DFT results

HSE gives the (10-10) facet of TlBaSb in P6_3mc (8.4 Å film) a conduction band minimum below the vacuum level of 2.69 eV.

N12 predicts that the (10-10) surface of TiPo in P63/mmc (12.9 Å film) has a DOS within ~0.2 eV of E_F of 1.152 states/eV per atom.

r²SCAN predicts that PtCo2Hf5 in Fmmm has a lattice parameter along the a axis of 9.035 Å, a lattice constant b of 9.704 Å and a c of 13.11 Å.

GGA-PBEsol gives the (001) facet of AuMgSr in Pnma (4.5 Å film) a surface formation energy of 0.64 J m-2.

r2SCAN+D3(BJ)+SOC gives CsSnFBr2 in P21/m a conduction-band effective mass of 0.57 m_0.

r2SCAN+rVV10 gives a Cd_Tl center (site 1 of 2) in Tl3FrI4 in Cmmm (1 in 12) a net spin magnetic moment per cell of 1 μB and a maximum local spin moment of 0.517 μB.

MS-B86bl predicts that Ag2SnSTe2 in Cmc21 has a ΔE_f of -0.11 eV atom⁻¹.

r²SCAN gives Bi3Sc5SbTe in Cm a DOS within ~0.4 eV of E_F of 0.341 states/eV per atom and a mixing enthalpy with respect to I4/m Sc5Bi4Te and I4/m Sc5Sb4Te of 0.624 meV/atom.

r²SCAN gives the (101) surface of Rh2CoAl3 in P4/mmm (11.1 Å film) a DOS within ~0.2 eV of E_F of 0.372 states/eV per atom, a DOS spin polarization near E_F of 9.13 % and a maximum local spin moment of 0.961 μB.

HSE predicts that BiAcKCsTe4 in P2/m has a calculated band gap E_g of 1.93 eV.

HSE predicts that the (110) facet of AgScCs2F6 in Fm-3m (6.3 Å film) has a calculated minimum direct band gap of 5.206 eV.

WC predicts that a neutral F_i center in AlSeO4F in P-1 (28-atom cell) has a net spin magnetic moment per cell of 1 μB and a maximum local spin moment of 0.571 μB.

r²SCAN gives a Re_Mn center in Ge2MnSe4 in R-3m (1 in 4) a DOS within ~0.4 eV of E_F of 0.315 states/eV per atom, a DOS spin polarization near E_F of 31.48 %, a net spin magnetic moment per cell of 13.16 μB and a maximum local spin moment of 4.125 μB.

PET-MAD-S 1.6 (machine-learned potential) predicts that a neutral V_Al center (4-fold site) in Al3Au4Sr2Ge in P-4m2 (40-atom cell, from the pure elements) has an E_f of 0.60 eV.

HSEsol gives the (110) facet of V5Ti in C2/m (7.3 Å film) a calculated band gap E_g of 0.00 eV.

HSE predicts that the (100) facet of LaBa8 in I4/mmm (6.3 Å film) (remark: doubtful: it includes the strain energy of another functional's geometry) has a surface formation energy of 0.37 J m-2.

r²SCAN predicts that an In_V center in V2CaO5 in Pmmn (1 in 8) (remark: not the ground state) has a substitutional energy of 3.54 eV.

GGA-PBEsol gives N substituting for O in UO2 in Fm-3m (1 in 16) a lattice parameter along the a axis of 5.345 Å, a mean distance between the dopant and its 4 nearest neighbours of 2.278 Å and a relative change in volume per atom of -0.575 %.

MACE-MPA-0 (machine-learned potential) predicts that Cu3NiPt2 in I4_1/amd has a ΔE_f of -0.09 eV atom⁻¹.

r²SCAN gives a neutral V_Ag center in Ag3O in P-31m (24-atom cell) a displacement d_max of the most displaced host atom of 0.119 Å.

HSE predicts that a neutral Cu_W center (14-fold site) in Cu4W in Pm (30-atom cell) has a DOS within ~0.4 eV of E_F of 0.401 states/eV per atom.

HSE predicts that the (100) facet of SrTe2 in I4/mcm (3.5 Å film) has an average nearest-neighbour interatomic distance of 2.975 Å, a vertical distance between the film's topmost and bottommost nuclei of 1.765 Å and a smallest interatomic separation of 2.789 Å.

BLYP predicts that Nb substituting for Cu in delafossite LaCuO2 in R-3m (1 in 8) has a net spin magnetic moment per cell of 2 μB and a maximum local spin moment of 1.734 μB.

PET-OMAD-S (machine-learned potential) gives In4Ag5 in P-1 (remark: doubtful) a volume per atom of 19.2 A^3/atom.